crystal & symmetry & system & method & remark & result \\
\hline
wurtzite aluminum nitride & - & Cl$_{N}$ defect, charge state +2, free-carrier scattering neglected, defect concentration 1 × 10²⁰ cm⁻³, directionally averaged & HSE06 (partly with r2SCAN force constants) + T-matrix and Boltzmann transport & the same calculation in r2SCAN missed its lab check on dopants that give free carriers; the defect's scattering is probably a little low & reduction in lattice thermal conductivity at room temperature 51 %; excess thermal resistivity at room temperature 3.0 m K/kW \\
Cu(111) (clean surface) & - & reaction [C6H3N3]H* + RuO4 → [C6H3N3]ORuO2(OH)* at a full inhibitor layer of benzotriazole (bound by benzotriazole → C6H4N3* + ½ H2; 4.7 per nm²), A = 1.48 nm² per cell & r2SCAN+rVV10 & not checked against measurements & reaction energy from the separated reactants to the adsorbed products -1.83 eV \\
amorphous Ta2O5 with 4.7 OH per nm² & - & reaction O-Hf(C5H5)(NMe2)2* + H2O → O-Hf(C5H5)(NMe2)(OH)* + HNMe2 (co-reactant's ligand exchange; following O-H* + HfCp(NMe2)3 → O-Hf(C5H5)(NMe2)2* + HNMe2; the grafted Hf is bonded to one O of the surface), 1.27 nm² cell & transition-state theory on RPBE//r2SCAN+rVV10 & r2SCAN+rVV10 missed its lab check on barriers; a higher saddle may lie on the way; a lower path may exist; one patch of a glass that a learned potential made; the barrier may be largely the molecule's release from another site; the products lie above the transition state & base-10 logarithm of the per-site rate (s⁻¹, per free site) of barrier crossing from the gas at 1 Torr and 100 °C -4.7; base-10 logarithm of the per-site rate (s⁻¹, per free site) of barrier crossing from the gas at 1 Torr and 200 °C -3.4; base-10 logarithm of the per-site rate (s⁻¹, per free site) of barrier crossing from the gas at 1 Torr and 300 °C -2.5; base-10 logarithm of the per-site rate (s⁻¹, per free site) of barrier crossing from the gas at 1 Torr and 400 °C -1.9 \\
gas-phase reaction Ga(NEt2) → GaH + EtN=CHMe & - & - & r2SCAN-D4//PBE0-D3(BJ) & not checked against measurements; the saddle lies below the separated products & H$_{TS}$ − H$_{reactants}$ at 298 K, single step 120.0 kJ/mol \\
gaseous CF3OCF2 & - & - & ωB97M-V//ωB97X-D3(BJ) & not checked against measurements & adiabatic ionisation energy 8.02 eV \\
O vacancy decorated with 2 F atoms near the amorphous HfO$_2$/amorphous InGa$_3$Zn$_2$O$_8$ interface & - & in the amorphous HfO$_2$, 2.0 Å away from interface 1 & HISS & one site in one model; not checked against measurements & energy required to remove 2 F as free atoms, with the charge staying at +1 8.79 eV; energy required to remove 2 F as free atoms, with the charge staying at 0 11.72 eV \\
HfSi2 & Cmcm & stoichiometric crystal & PBEsol + transition-state theory with r2SCAN vibrations & the same calculation in r2SCAN missed its lab check on diffusion in compounds; a lower path may exist & local Arrhenius slope at 300 °C, as an activation energy, of the net-transport (not tracer) diffusivity of Si in the b direction 2.59 eV; base-10 logarithm of the net-transport diffusion coefficient of silicon along [010], as distinct from its tracer value, in cm²/s at 100 °C -36.1; base-10 logarithm of the net-transport diffusion coefficient of silicon along [010], as distinct from its tracer value, in cm²/s at 300 °C -23.9; base-10 logarithm of the net-transport diffusion coefficient of silicon along [010], as distinct from its tracer value, in cm²/s at 400 °C -20.5 \\
cerium-doped ZrO$_2$ in the polar Pca2_1 phase, Ce on 18.8% of cation sites & - & at zero stress, single quasirandom Zr$_{26}$Ce$_6$O$_{64}$ supercell without domain walls, tensor axes: 1 long axis, 3 along P (P = 0 in fluorite) & hybrid DFT (HSE06) & not checked against measurements & piezoelectric stress constant e33 -1.17 C/m²; piezoelectric stress constant e31 -1.47 C/m²; piezoelectric stress constant e32 -1.57 C/m²; piezoelectric stress constant e15 -0.21 C/m²; piezoelectric stress constant e24 0.68 C/m² \\
fluorinated α-Al$_2$O$_3$(0001), θ(F) = 15.3 nm⁻² & - & reaction Al(NMe2)* + F* + HNMe2(g) → Al(NMe2)2* + HF(g) at a top Al atom (originally bonded to 3 O and 3 F), surface area of 1.37 nm² per cell & ωB97M-V//r2SCAN+rVV10 & not checked against measurements; a state may be metastable & ligand-uptake reaction energy 2.55 eV \\
the gas-phase dissociative electron attachment e⁻ + Hdmpd → dmpd + H⁻ & - & parent molecule: 2,4-dimethyl-1,3-pentadiene, dmpd: 2,4-dimethylpentadienyl radical & B2GP-PLYP-D3(BJ)//ωB97X-D3(BJ) & not checked against measurements; spin-contaminated & 0 K thermochemical threshold energy 3.05 eV \\
low-density amorphous InGaZnO$_4$ (4.75 g/cm³) & - & O atom (bonded to 1 In and 2 Zn; 2.90 Å from the defect) at an O vacancy holding two H (charge 0; as two H on metals; the missing O was bonded to 1 In, 1 Ga and 1 Zn; nearest metals Ga at 2.0 Å, Zn at 2.2 Å, In at 2.2 Å, Ga at 3.0 Å and Zn at 3.7 Å) & HSE06 on r2SCAN geometries & such values missed their lab check; a learned potential made the glass & ¹⁷O quadrupolar coupling constant C_Q 5.52 MHz \\
gas-phase reaction Ta(nBu)Cl4 → TaHCl4 + C4H8 & - & C4H8: 1-butene & ωB97M(2)//PBE0-D3(BJ) & not checked against measurements & heat of reaction at 298 K (ΔH, negative if exothermic) 120.5 kJ/mol \\
dipolar dissociation (DD) channel e⁻ + ZrF(OH)$_3$ → [OH]⁻ + [ZrF(OH)$_2$]⁺ + e⁻ (gas phase) & - & - & CCSD(T)//ωB97X-D3(BJ) & not checked against measurements & 0 K thermochemical threshold energy 10.56 eV \\
coincidence interface of Mo(110) with β-Si3N4(0001) & - & lattices matched 15:2 by surface cells, in-plane rotation 19.5°, Si$_3$N$_4$ lattice strained to fit by 3.6% and 1.5% & r2SCAN+rVV10 & not checked against measurements; an idealized interface; the partner is strained, as a thick film wouldn't be; a lower structure may exist & W$_{sep}$, cleavage plane in Mo behind its interfacial layer 6.49 J/m^2 \\
W(110) (clean surface) & - & reaction Hf(OtBu)4 → Hf(OtBu)3* + OtBu* (Hf(OtBu)4 = tetrakis(tert-butoxo)hafnium) at a full inhibitor layer of butanal (bound by butanal → C4H7O* + ½ H2; 4.0 per nm²), less one molecule per cell,, A = 1.48 nm² per cell & r2SCAN+rVV10 & not checked against measurements & reaction energy from the separated reactants to the adsorbed products 0.01 eV \\
gas-phase dissociative ionization e⁻ + SeCl(OEt) → SeCl⁺ + OEt + 2 e⁻ & - & - & r2SCAN-D4//ωB97X-D3(BJ) & not checked against measurements; a structure keeps a stray imaginary mode & 0 K thermochemical threshold energy 11.41 eV \\